Relaxed structures from a DFT study of Sc on Si's site at the C core of the basal 90° Shockley partial in SiC (P63mc)

They can include metastable forms and reference structures, such as a clean host or a free molecule. Learned potentials proposed many of the starting structures, and made any amorphous part.

The defect in the dipole's cell (C448ScSi447, charge -1), relaxed in r2SCAN:
896
Lattice="19.5527 -20.1928 -1.5565 17.7566 20.1928 1.5522 0 0 12.3107" pbc="T T T"
C 8.88 -5.515 -0.054
Si 8.934 -2.414 -0.132
C 17.579 -17.965 -0.012
Si 19.371 -17.342 -0.007
C 19.455 -15.449 -0.009
Si 15.94 -14.795 -0.01
Si 21.244 -14.824 -0.01
C 15.97 -12.906 -0.011
C 21.283 -12.921 -0.013
Si 14.206 -12.275 -0.011
Si 19.513 -12.288 -0.012
Si 24.852 -12.309 -0.02
C 14.204 -10.403 -0.013
C 19.521 -10.397 -0.012
C 24.865 -10.396 -0.015
Si 12.429 -9.791 -0.013
Si 17.743 -9.766 -0.011
Si 23.084 -9.755 -0.013
Si 28.433 -9.757 -0.017
C 12.411 -7.92 -0.018
C 17.722 -7.876 -0.011
C 23.076 -7.844 -0.011
C 28.442 -7.827 -0.01
Si 8.879 -7.359 -0.031
Si 14.168 -7.279 -0.014
Si 19.49 -7.241 -0.011
Si 24.858 -7.197 -0.01
Si 30.235 -7.202 -0.018
C 14.126 -5.403 -0.013
C 19.439 -5.353 -0.01
C 24.831 -5.285 -0.005
C 30.261 -5.285 -0.022
Si 10.636 -4.9 -0.011
Si 5.407 -4.816 -0.015
Si 15.87 -4.746 -0.012
Si 21.203 -4.706 -0.011
Si 32.082 -4.687 -0.012
Si 26.619 -4.617 0.029
C 10.623 -3.081 0.012
C 5.485 -2.93 -0.01
C 15.768 -2.856 -0.009
C 21.092 -2.812 -0.014
C 32.164 -2.782 -0.016
Si 3.788 -2.239 0.017
Si 13.973 -2.248 -0.011
Si 19.271 -2.198 -0.009
Si 24.644 -2.115 0.009
Si 30.376 -2.106 -0.029
C 13.761 -0.361 0
C 19.073 -0.313 -0.003
C 36.01 -0.303 -0.004
C 26.566 -2.683 0.09
C 4.049 -0.347 0.077
Si 5.929 0.24 0.128
Si 11.937 0.223 0.09
Si 27.172 0.537 0.369
Si 9.37 0.193 1.26
C 8.047 -3.054 1.398
Si 25.083 0.535 1.4
C 8.958 2.097 1.43
C 20.23 -17.98 1.536
C 22.118 -15.465 1.531
C 16.807 -15.433 1.528
Si 23.919 -14.851 1.524
Si 18.585 -14.808 1.528
C 13.326 -12.884 1.528
C 18.623 -12.912 1.527
C 23.952 -12.937 1.522
Si 16.857 -12.281 1.527
Si 22.178 -12.295 1.526
C 11.549 -10.414 1.527
C 16.859 -10.399 1.526
C 22.19 -10.394 1.526
C 27.539 -10.403 1.521
Si 9.772 -9.811 1.525
Si 15.084 -9.775 1.526
Si 20.408 -9.762 1.527
Si 25.76 -9.752 1.524
C 9.764 -7.949 1.515
C 15.062 -7.893 1.524
C 20.392 -7.863 1.528
C 25.762 -7.829 1.528
Si 11.529 -7.329 1.529
Si 16.823 -7.255 1.526
Si 22.167 -7.225 1.528
Si 27.549 -7.185 1.533
C 6.248 -5.467 1.523
C 11.507 -5.473 1.534
C 16.772 -5.371 1.527
C 22.121 -5.331 1.529
C 27.558 -5.265 1.545
Si 8.021 -4.893 1.473
Si 13.236 -4.783 1.526
Si 18.525 -4.725 1.527
Si 23.893 -4.675 1.531
Si 29.385 -4.654 1.532
C 2.885 -2.872 1.547
C 13.158 -2.893 1.535
C 18.412 -2.833 1.527
C 23.779 -2.781 1.533
C 29.456 -2.757 1.532
Si 6.361 -2.365 1.542
Si 11.379 -2.308 1.53
Si 16.604 -2.215 1.531
Si 21.942 -2.175 1.529
Si 33.118 -2.172 1.528
C 16.39 -0.33 1.545
C 21.702 -0.293 1.527
C 33.361 -0.28 1.501
Si 19.903 0.328 1.536
Si 35.162 0.337 1.526
Si 29.928 0.395 1.524
C 14.38 2.18 1.539
C 19.728 2.221 1.535
C 24.913 2.386 1.548
Si 5.182 2.795 1.549
Si 10.748 2.759 1.511
Si 16.151 2.82 1.536
Si 21.47 2.865 1.535
Si 31.859 2.894 1.544
C 5.246 4.699 1.538
C 10.683 4.667 1.527
C 16.067 4.714 1.536
C 21.398 4.749 1.542
C 31.922 4.779 1.543
Si 7.056 5.31 1.51
Si 12.467 5.316 1.532
Si 17.836 5.354 1.538
Si 23.147 5.402 1.549
Si 28.427 5.457 1.548
C 7.075 7.234 1.526
C 12.442 7.231 1.536
C 17.798 7.251 1.54
C 23.119 7.281 1.547
C 28.426 7.32 1.543
Si 10.653 7.861 1.536
Si 16.012 7.87 1.539
Si 21.341 7.885 1.543
Si 26.651 7.913 1.548
C 10.659 9.781 1.541
C 16.007 9.767 1.542
C 21.328 9.763 1.542
C 26.643 9.773 1.54
Si 14.23 10.405 1.542
Si 19.558 10.395 1.543
Si 24.866 10.379 1.541
C 24.862 12.244 1.539
C 14.252 12.312 1.546
C 19.571 12.286 1.545
Si 16.041 12.931 1.547
Si 21.346 12.897 1.544
C 21.387 14.778 1.547
Si 27.663 -2.092 1.606
C 11.134 -0.417 1.627
C 1.341 -0.317 1.554
Si 3.15 0.302 1.573
Si 14.557 0.286 1.562
C 3.35 2.194 1.555
C 30.084 2.288 1.558
Si 26.664 2.99 1.6
C 26.666 4.845 1.573
C 16.096 14.825 1.55
Si 17.892 15.45 1.552
C 18.004 17.346 1.558
Si 16.257 17.995 1.554
C 28.158 -0.239 1.736
C 6.731 -0.53 1.769
C 8.249 -0.536 2.51
Si 8.797 -2.364 2.927
C 8.876 -5.491 3.03
Si 24.686 -2.119 3.041
C 24.418 -0.237 2.997
C 30.821 -0.248 3.015
Si 22.562 0.36 3.044
Si 7.94 2.723 2.979
C 7.95 4.649 3.028
C 17.574 -17.964 3.067
Si 19.367 -17.341 3.072
C 19.452 -15.448 3.068
Si 15.95 -14.782 3.068
Si 21.241 -14.822 3.068
C 15.977 -12.898 3.067
C 21.282 -12.92 3.065
Si 14.209 -12.278 3.068
Si 19.511 -12.288 3.066
Si 24.854 -12.31 3.058
C 14.207 -10.407 3.066
C 19.52 -10.396 3.066
C 24.866 -10.396 3.063
Si 12.432 -9.797 3.065
Si 17.741 -9.766 3.066
Si 23.084 -9.755 3.065
Si 28.433 -9.756 3.063
C 12.419 -7.932 3.061
C 17.72 -7.875 3.065
C 23.077 -7.844 3.066
C 28.442 -7.826 3.072
Si 8.882 -7.347 3.051
Si 14.172 -7.282 3.062
Si 19.488 -7.241 3.066
Si 24.859 -7.198 3.066
Si 30.235 -7.202 3.074
C 14.132 -5.407 3.061
C 19.436 -5.353 3.066
C 24.833 -5.288 3.067
C 30.263 -5.285 3.083
Si 5.406 -4.822 3.073
Si 10.615 -4.836 3.053
Si 15.872 -4.744 3.066
Si 21.199 -4.708 3.066
Si 32.089 -4.695 3.074
Si 26.623 -4.619 3.074
C 5.486 -2.945 3.087
C 10.566 -2.945 3.061
C 15.769 -2.853 3.07
C 21.082 -2.816 3.065
C 32.184 -2.8 3.079
C 26.575 -2.687 3.077
Si 3.78 -2.249 3.089
Si 13.974 -2.244 3.078
Si 19.263 -2.199 3.067
Si 30.414 -2.11 3.07
C 3.965 -0.35 3.117
C 13.7 -0.363 3.128
C 19.051 -0.315 3.063
C 36 -0.301 3.077
Si 0.503 0.321 3.097
Si 17.246 0.31 3.073
Si 32.565 0.361 3.053
C 6.064 2.131 3.073
C 11.661 2.127 3.082
C 17.072 2.205 3.072
C 22.358 2.246 3.076
C 32.711 2.255 3.077
C 27.528 2.376 3.147
Si 2.487 2.83 3.096
Si 13.451 2.782 3.081
Si 18.825 2.842 3.072
Si 24.072 2.929 3.098
Si 34.486 2.871 3.078
Si 29.278 2.998 3.093
C 13.376 4.685 3.074
C 18.742 4.731 3.076
C 24.032 4.8 3.099
C 29.301 4.85 3.083
Si 9.758 5.284 3.062
Si 15.155 5.335 3.076
Si 20.5 5.372 3.079
Si 25.783 5.443 3.106
Si 31.071 5.436 3.082
C 9.756 7.216 3.072
C 15.122 7.241 3.078
C 20.463 7.261 3.081
C 25.77 7.309 3.091
Si 7.977 7.866 3.068
Si 13.332 7.862 3.078
Si 18.682 7.877 3.079
Si 23.994 7.901 3.086
Si 29.311 7.917 3.082
C 13.332 9.771 3.08
C 18.672 9.765 3.081
C 23.982 9.766 3.081
Si 11.554 10.425 3.079
Si 16.898 10.399 3.081
Si 22.21 10.387 3.082
C 11.57 12.349 3.083
C 16.919 12.298 3.084
C 22.213 12.265 3.083
Si 18.699 12.918 3.085
Si 23.987 12.862 3.078
Si 13.368 12.954 3.083
C 18.752 14.807 3.089
C 13.412 14.855 3.085
Si 20.538 15.426 3.089
Si 15.223 15.469 3.088
C 15.328 17.367 3.09
Si 18.91 17.979 3.099
Si 5.76 0.238 3.157
Si 11.813 0.223 3.197
Si 27.878 0.564 3.442
Si 8.325 0.211 4.302
C 8.049 -3.016 4.513
Si 29.971 0.541 4.472
C 8.79 2.085 4.507
C 20.229 -17.978 4.61
Si 22.037 -17.359 4.614
C 22.118 -15.463 4.606
C 16.805 -15.435 4.607
Si 18.584 -14.809 4.608
Si 23.92 -14.849 4.599
C 13.323 -12.891 4.607
C 18.623 -12.913 4.606
C 23.953 -12.936 4.597
Si 16.857 -12.281 4.607
Si 22.179 -12.295 4.603
C 11.55 -10.414 4.604
C 16.86 -10.399 4.605
C 22.191 -10.394 4.604
C 27.536 -10.402 4.598
Si 9.773 -9.812 4.601
Si 15.084 -9.774 4.604
Si 20.409 -9.761 4.604
Si 25.759 -9.75 4.602
C 9.766 -7.952 4.588
C 15.063 -7.893 4.602
C 20.394 -7.861 4.604
C 25.76 -7.826 4.606
Si 11.529 -7.326 4.59
Si 16.823 -7.255 4.604
Si 22.17 -7.222 4.604
Si 27.544 -7.176 4.611
C 6.254 -5.467 4.604
C 11.508 -5.467 4.582
C 16.773 -5.372 4.604
C 22.127 -5.325 4.604
C 27.535 -5.241 4.624
Si 8.019 -4.873 4.565
Si 13.246 -4.797 4.601
Si 18.526 -4.726 4.605
Si 23.904 -4.668 4.604
Si 29.34 -4.603 4.608
C 2.887 -2.866 4.629
C 13.181 -2.919 4.607
C 18.415 -2.835 4.606
C 23.813 -2.766 4.595
C 29.339 -2.628 4.605
Si 11.411 -2.362 4.625
Si 6.373 -2.301 4.621
Si 16.611 -2.216 4.609
Si 21.953 -2.173 4.597
Si 33.129 -2.173 4.61
C 1.356 -0.317 4.645
C 16.416 -0.331 4.611
C 21.704 -0.293 4.571
C 33.361 -0.281 4.608
Si 14.601 0.286 4.628
Si 19.902 0.327 4.59
Si 35.159 0.338 4.619
Si 25.123 0.386 4.597
C 3.365 2.189 4.639
C 14.4 2.182 4.612
C 19.724 2.22 4.608
C 24.96 2.284 4.63
C 30.142 2.391 4.621
Si 10.684 2.688 4.598
Si 5.202 2.782 4.633
Si 16.161 2.823 4.612
Si 21.464 2.864 4.612
Si 31.893 2.937 4.618
C 10.65 4.629 4.604
C 5.253 4.689 4.617
C 16.073 4.716 4.614
C 21.395 4.75 4.618
C 26.664 4.832 4.648
C 31.941 4.808 4.619
Si 7.062 5.298 4.589
Si 12.45 5.298 4.611
Si 17.839 5.356 4.616
Si 23.141 5.415 4.625
Si 28.427 5.446 4.631
C 7.077 7.228 4.603
C 12.434 7.222 4.614
C 17.8 7.252 4.618
C 23.115 7.288 4.624
C 28.426 7.313 4.624
Si 10.651 7.863 4.609
Si 16.013 7.871 4.617
Si 21.339 7.888 4.621
Si 26.651 7.912 4.627
C 10.658 9.782 4.615
C 16.008 9.768 4.619
C 21.327 9.765 4.621
C 26.643 9.77 4.618
Si 14.23 10.407 4.618
Si 19.556 10.395 4.621
Si 24.868 10.381 4.619
C 24.865 12.249 4.616
C 14.252 12.315 4.622
C 19.57 12.285 4.623
Si 16.041 12.932 4.623
Si 21.345 12.896 4.623
C 16.095 14.827 4.626
C 21.385 14.776 4.627
Si 17.892 15.451 4.629
C 18.002 17.35 4.636
Si 16.253 17.996 4.632
Si 27.382 -2.063 4.672
C 6.579 -0.404 4.704
Si 3.178 0.298 4.674
Si 26.67 2.972 4.674
C 11.018 -0.53 4.812
C 26.898 -0.232 4.798
C 9.476 -0.559 5.491
Si 8.981 -2.385 5.976
C 17.579 -17.965 6.143
Si 19.371 -17.342 6.149
C 19.455 -15.449 6.147
Si 15.94 -14.795 6.145
Si 21.244 -14.824 6.146
C 15.971 -12.906 6.144
C 21.284 -12.921 6.143
Si 14.206 -12.275 6.144
Si 19.513 -12.288 6.144
Si 24.854 -12.309 6.136
C 14.205 -10.404 6.143
C 19.521 -10.397 6.143
C 24.865 -10.396 6.14
Si 12.429 -9.792 6.142
Si 17.743 -9.766 6.143
Si 23.084 -9.755 6.142
Si 28.432 -9.756 6.138
C 12.412 -7.921 6.138
C 17.722 -7.876 6.141
C 23.076 -7.844 6.144
C 28.442 -7.826 6.145
Si 8.883 -7.356 6.125
Si 14.171 -7.282 6.142
Si 19.49 -7.241 6.143
Si 24.858 -7.196 6.145
Si 30.235 -7.202 6.137
C 8.888 -5.511 6.099
C 14.131 -5.41 6.143
C 19.439 -5.353 6.142
C 24.83 -5.285 6.15
C 30.261 -5.285 6.134
Si 10.645 -4.892 6.135
Si 5.408 -4.813 6.141
Si 15.875 -4.749 6.145
Si 21.203 -4.707 6.142
Si 32.082 -4.687 6.144
C 10.654 -3.071 6.141
C 5.487 -2.928 6.148
C 15.779 -2.86 6.149
C 21.093 -2.812 6.138
C 32.164 -2.782 6.139
Si 19.273 -2.198 6.141
Si 30.376 -2.106 6.126
C 19.079 -0.313 6.137
C 24.238 -0.262 6.1
C 30.643 -0.215 6.079
Si 17.267 0.31 6.146
Si 22.493 0.349 6.124
Si 32.497 0.372 6.125
C 11.686 2.13 6.133
C 22.348 2.245 6.147
Si 7.956 2.724 6.097
Si 13.463 2.791 6.146
C 7.955 4.653 6.124
C 13.382 4.693 6.149
Si 9.754 5.305 6.133
C 9.754 7.231 6.142
Si 7.975 7.871 6.144
Si 26.619 -4.617 6.185
C 26.566 -2.683 6.245
Si 13.99 -2.252 6.154
Si 3.789 -2.238 6.174
Si 24.644 -2.116 6.164
C 13.8 -0.366 6.166
C 4.049 -0.345 6.234
C 36.01 -0.303 6.152
Si 11.991 0.223 6.213
Si 0.498 0.323 6.171
C 6.096 2.143 6.189
C 17.074 2.205 6.151
C 32.699 2.257 6.156
C 27.517 2.353 6.226
Si 18.826 2.84 6.151
Si 24.066 2.933 6.152
Si 29.27 2.947 6.175
Si 34.482 2.868 6.159
C 18.744 4.73 6.154
C 24.029 4.801 6.157
C 29.294 4.819 6.169
Si 15.158 5.339 6.152
Si 20.501 5.372 6.157
Si 25.783 5.441 6.18
Si 31.064 5.425 6.16
C 15.124 7.244 6.155
C 20.464 7.261 6.159
C 25.77 7.307 6.168
Si 13.334 7.865 6.151
Si 18.683 7.878 6.158
Si 23.994 7.901 6.163
Si 29.311 7.918 6.16
C 13.334 9.772 6.155
C 18.672 9.765 6.159
C 23.983 9.766 6.159
Si 11.556 10.42 6.156
Si 16.899 10.401 6.158
Si 22.211 10.388 6.159
C 11.575 12.338 6.161
C 16.918 12.3 6.162
C 22.215 12.267 6.16
Si 18.699 12.919 6.163
Si 23.99 12.862 6.157
Si 13.37 12.951 6.163
C 18.752 14.809 6.167
C 13.418 14.851 6.167
Si 20.538 15.43 6.168
Si 15.225 15.467 6.167
C 15.335 17.365 6.171
Si 18.912 17.98 6.18
Si 5.931 0.244 6.293
Si 27.172 0.537 6.525
Si 9.428 0.196 7.359
C 8.072 -3.029 7.526
Si 8.031 -4.876 7.618
C 11.136 -0.466 7.647
Si 25.081 0.534 7.556
C 8.969 2.101 7.569
C 20.231 -17.98 7.691
C 22.119 -15.465 7.687
C 16.807 -15.432 7.683
Si 23.921 -14.851 7.679
Si 18.585 -14.808 7.684
C 13.326 -12.884 7.683
C 18.623 -12.912 7.682
C 23.953 -12.937 7.677
Si 16.857 -12.281 7.682
Si 22.179 -12.295 7.681
C 11.549 -10.413 7.682
C 16.86 -10.399 7.681
C 22.191 -10.394 7.681
C 27.538 -10.402 7.677
Si 9.773 -9.809 7.681
Si 15.084 -9.776 7.682
Si 20.408 -9.762 7.682
Si 25.76 -9.752 7.679
C 9.765 -7.947 7.67
C 15.063 -7.895 7.681
C 20.392 -7.863 7.682
C 25.762 -7.829 7.683
Si 11.53 -7.325 7.683
Si 16.825 -7.26 7.68
Si 22.167 -7.225 7.683
Si 27.549 -7.185 7.688
C 6.256 -5.459 7.676
C 11.51 -5.469 7.685
C 16.778 -5.38 7.68
C 22.121 -5.331 7.683
C 27.558 -5.265 7.7
Si 13.243 -4.785 7.681
Si 18.53 -4.728 7.682
Si 23.893 -4.675 7.686
Si 29.385 -4.654 7.687
C 2.885 -2.872 7.703
C 13.176 -2.905 7.69
C 18.425 -2.837 7.681
C 23.779 -2.781 7.688
C 29.456 -2.757 7.688
Si 6.376 -2.357 7.691
Si 11.402 -2.299 7.673
Si 16.623 -2.22 7.688
Si 21.942 -2.176 7.683
Si 33.118 -2.172 7.683
C 1.341 -0.316 7.71
C 16.445 -0.332 7.68
C 21.701 -0.294 7.68
C 33.361 -0.28 7.657
Si 3.15 0.303 7.729
Si 14.619 0.269 7.72
Si 19.901 0.326 7.687
Si 35.162 0.337 7.681
Si 29.928 0.395 7.679
C 3.351 2.195 7.71
C 14.386 2.178 7.693
C 19.727 2.219 7.69
C 30.084 2.288 7.713
C 24.912 2.385 7.704
Si 5.183 2.797 7.705
Si 10.75 2.8 7.664
Si 16.151 2.82 7.691
Si 21.469 2.863 7.691
Si 31.859 2.894 7.7
C 5.248 4.7 7.693
C 10.673 4.705 7.659
C 16.071 4.716 7.691
C 21.397 4.748 7.697
C 26.666 4.845 7.728
C 31.922 4.779 7.699
Si 7.059 5.308 7.665
Si 12.466 5.33 7.686
Si 17.838 5.355 7.692
Si 23.147 5.402 7.705
Si 28.427 5.457 7.703
C 7.077 7.234 7.681
C 12.444 7.242 7.69
C 17.8 7.252 7.695
C 23.119 7.281 7.702
C 28.426 7.32 7.698
Si 10.653 7.862 7.688
Si 16.015 7.874 7.694
Si 21.342 7.886 7.699
Si 26.651 7.913 7.704
C 10.657 9.782 7.694
C 16.008 9.77 7.696
C 21.329 9.763 7.698
C 26.643 9.772 7.695
Si 14.23 10.406 7.697
Si 19.558 10.395 7.698
Si 24.867 10.38 7.697
C 24.865 12.246 7.694
C 14.252 12.313 7.701
C 19.571 12.286 7.701
Si 16.041 12.931 7.702
Si 21.347 12.898 7.7
C 16.096 14.826 7.706
C 21.388 14.779 7.703
Si 17.892 15.45 7.707
C 18.003 17.346 7.715
Si 16.256 17.995 7.71
Si 27.663 -2.092 7.761
Si 26.663 2.99 7.756
C 6.748 -0.522 7.927
C 28.158 -0.239 7.892
C 8.29 -0.526 8.645
Si 8.813 -2.357 9.07
Si 7.949 2.71 9.131
C 17.574 -17.964 9.223
Si 19.367 -17.341 9.227
C 19.452 -15.448 9.224
Si 15.95 -14.782 9.223
Si 21.242 -14.822 9.223
C 15.977 -12.898 9.223
C 21.282 -12.92 9.22
Si 14.209 -12.277 9.223
Si 19.511 -12.288 9.222
Si 24.856 -12.311 9.213
C 14.207 -10.406 9.222
C 19.52 -10.397 9.222
C 24.866 -10.397 9.218
Si 12.432 -9.795 9.22
Si 17.742 -9.767 9.221
Si 23.084 -9.756 9.22
Si 28.432 -9.755 9.218
C 12.418 -7.93 9.216
C 17.721 -7.877 9.221
C 23.077 -7.845 9.221
C 28.442 -7.826 9.228
Si 8.883 -7.341 9.204
Si 14.172 -7.281 9.219
Si 19.489 -7.243 9.222
Si 24.858 -7.198 9.222
Si 30.235 -7.202 9.23
C 8.877 -5.483 9.181
C 14.135 -5.407 9.219
C 19.437 -5.355 9.223
C 24.833 -5.288 9.222
C 30.263 -5.285 9.239
Si 5.409 -4.819 9.225
Si 10.619 -4.83 9.204
Si 15.885 -4.758 9.222
Si 21.2 -4.709 9.222
Si 32.089 -4.695 9.23
Si 26.622 -4.619 9.229
C 5.493 -2.943 9.235
C 10.574 -2.94 9.208
C 15.802 -2.886 9.226
C 21.086 -2.817 9.222
C 32.183 -2.8 9.235
C 26.574 -2.687 9.232
Si 14.021 -2.259 9.228
Si 3.785 -2.248 9.241
Si 19.268 -2.201 9.224
Si 24.685 -2.12 9.197
Si 30.414 -2.11 9.225
C 19.061 -0.318 9.221
C 36 -0.301 9.233
C 24.415 -0.237 9.153
C 30.821 -0.248 9.17
Si 17.259 0.305 9.229
Si 22.557 0.359 9.2
Si 32.564 0.361 9.208
C 6.066 2.132 9.227
C 17.072 2.202 9.228
C 22.356 2.246 9.232
C 11.636 2.332 9.21
C 32.711 2.255 9.232
Si 13.439 2.817 9.222
Si 18.823 2.841 9.228
Si 34.486 2.871 9.233
Si 29.278 2.998 9.248
C 7.955 4.643 9.184
C 13.393 4.719 9.226
C 18.742 4.73 9.231
C 29.301 4.85 9.238
Si 9.759 5.294 9.213
Si 15.162 5.349 9.23
Si 20.5 5.372 9.235
Si 31.071 5.436 9.237
C 9.756 7.224 9.227
C 15.128 7.253 9.233
C 20.464 7.261 9.236
C 25.77 7.308 9.246
Si 7.978 7.869 9.224
Si 13.335 7.867 9.233
Si 18.683 7.877 9.235
Si 23.994 7.902 9.241
Si 29.311 7.918 9.238
C 13.333 9.775 9.236
C 18.672 9.765 9.237
C 23.983 9.767 9.236
Si 11.553 10.424 9.235
Si 16.899 10.401 9.237
Si 22.211 10.389 9.237
C 11.569 12.349 9.239
C 16.919 12.299 9.24
C 22.216 12.269 9.238
Si 18.7 12.918 9.241
Si 23.991 12.867 9.232
Si 13.367 12.954 9.239
C 18.753 14.808 9.245
C 13.412 14.854 9.241
Si 20.539 15.427 9.244
Si 15.222 15.469 9.244
C 15.328 17.367 9.246
C 13.93 -0.438 9.251
C 3.969 -0.35 9.268
Si 5.767 0.241 9.309
Si 0.503 0.321 9.252
C 27.528 2.376 9.302
Si 2.488 2.83 9.252
Si 24.071 2.928 9.254
C 24.032 4.799 9.254
Si 25.783 5.443 9.262
Si 18.911 17.98 9.254
Sc 11.864 0.227 9.461
Si 27.878 0.564 9.598
Si 8.348 0.197 10.492
Si 29.971 0.541 10.627
C 9.764 -7.949 10.743
Si 11.527 -7.323 10.746
C 11.502 -5.462 10.74
Si 8.019 -4.87 10.717
C 8.053 -3.011 10.665
C 21.701 -0.294 10.731
C 8.796 2.078 10.671
Si 10.68 2.727 10.735
Si 7.066 5.294 10.744
C 20.229 -17.978 10.765
Si 22.038 -17.36 10.769
C 22.118 -15.464 10.761
C 16.805 -15.435 10.762
Si 18.584 -14.809 10.763
Si 23.92 -14.849 10.754
C 13.323 -12.891 10.762
C 18.623 -12.913 10.761
C 23.953 -12.937 10.752
Si 16.857 -12.281 10.762
Si 22.179 -12.295 10.758
C 11.55 -10.413 10.759
C 16.86 -10.399 10.762
C 22.191 -10.394 10.759
C 27.537 -10.403 10.754
Si 9.773 -9.81 10.755
Si 15.084 -9.774 10.76
Si 20.409 -9.761 10.76
Si 25.76 -9.751 10.757
C 15.062 -7.892 10.759
C 20.394 -7.861 10.761
C 25.76 -7.827 10.761
Si 16.825 -7.259 10.762
Si 22.17 -7.223 10.761
Si 27.544 -7.176 10.767
C 6.254 -5.466 10.758
C 16.776 -5.379 10.765
C 22.127 -5.326 10.761
C 27.535 -5.241 10.779
Si 13.239 -4.786 10.755
Si 18.528 -4.728 10.763
Si 23.904 -4.668 10.76
Si 29.34 -4.603 10.764
C 2.889 -2.866 10.781
C 13.161 -2.904 10.758
C 18.422 -2.838 10.766
C 23.813 -2.766 10.751
C 29.339 -2.629 10.76
Si 11.367 -2.358 10.804
Si 6.374 -2.298 10.771
Si 16.62 -2.221 10.765
Si 21.953 -2.173 10.754
Si 33.129 -2.173 10.765
Si 27.382 -2.063 10.827
C 6.578 -0.403 10.847
C 1.358 -0.317 10.799
C 16.449 -0.334 10.787
C 33.361 -0.281 10.763
Si 3.18 0.297 10.826
Si 14.635 0.268 10.768
Si 19.898 0.326 10.752
Si 35.16 0.338 10.774
Si 25.121 0.386 10.752
C 3.366 2.188 10.794
C 14.389 2.176 10.759
C 19.722 2.219 10.766
C 24.96 2.284 10.785
C 30.142 2.391 10.777
Si 5.205 2.781 10.787
Si 16.153 2.82 10.763
Si 21.462 2.864 10.768
Si 31.893 2.937 10.773
Si 26.67 2.972 10.83
C 5.256 4.689 10.773
C 10.643 4.662 10.775
C 16.073 4.716 10.768
C 21.394 4.75 10.773
C 26.664 4.832 10.804
C 31.941 4.808 10.775
Si 12.451 5.307 10.764
Si 17.839 5.355 10.771
Si 23.14 5.415 10.781
Si 28.427 5.446 10.787
C 7.08 7.226 10.759
C 12.436 7.229 10.77
C 17.801 7.252 10.774
C 23.115 7.288 10.779
C 28.426 7.314 10.779
Si 10.651 7.862 10.768
Si 16.015 7.875 10.773
Si 21.339 7.889 10.776
Si 26.651 7.912 10.782
C 10.657 9.782 10.772
C 16.008 9.77 10.776
C 21.327 9.765 10.775
C 26.643 9.771 10.773
Si 14.23 10.408 10.774
Si 19.557 10.396 10.776
Si 24.868 10.383 10.774
C 14.252 12.316 10.777
C 19.57 12.286 10.778
C 24.866 12.252 10.77
Si 16.041 12.932 10.779
Si 21.346 12.897 10.778
C 16.095 14.827 10.782
C 21.387 14.777 10.781
Si 17.892 15.452 10.784
C 18.002 17.35 10.791
Si 16.253 17.996 10.787
C 26.897 -0.232 10.953
C 10.822 -0.579 11.156
C 9.382 -0.595 11.807
C 30.643 -0.215 12.234
C 24.238 -0.261 12.256
Si 0.499 0.323 12.325
Si 17.259 0.31 12.319
Si 22.494 0.35 12.281
Si 32.497 0.372 12.281
C 6.096 2.139 12.345
C 11.681 2.132 12.288
C 17.069 2.204 12.309
C 22.348 2.245 12.303
C 32.699 2.257 12.311
Si 7.955 2.721 12.254
Si 13.46 2.789 12.294
Si 18.824 2.84 12.307
Si 24.066 2.933 12.307
Si 29.27 2.947 12.331
Si 34.482 2.868 12.315
C 7.956 4.649 12.285
C 13.38 4.691 12.302
C 18.742 4.729 12.31
C 24.029 4.801 12.312
C 29.294 4.819 12.324
Si 9.755 5.301 12.302
Si 15.157 5.338 12.304
Si 20.5 5.371 12.313
Si 25.783 5.441 12.335
Si 31.064 5.425 12.315
C 9.755 7.228 12.31
C 15.124 7.243 12.309
C 20.464 7.261 12.315
C 25.77 7.307 12.323
Si 7.976 7.87 12.302
Si 13.334 7.864 12.308
Si 18.683 7.877 12.313
Si 23.994 7.901 12.318
Si 29.311 7.919 12.315
C 13.334 9.771 12.312
C 18.672 9.765 12.315
C 23.983 9.766 12.313
Si 11.556 10.419 12.312
Si 16.899 10.401 12.315
Si 22.211 10.388 12.314
C 11.575 12.337 12.317
C 16.918 12.3 12.318
C 22.215 12.267 12.315
Si 18.7 12.919 12.318
Si 23.99 12.863 12.311
Si 13.37 12.951 12.319
C 18.753 14.809 12.322
C 13.418 14.851 12.323
Si 20.539 15.43 12.322
Si 15.226 15.467 12.322
C 15.335 17.365 12.326
Si 18.913 17.98 12.333
C 27.517 2.353 12.381
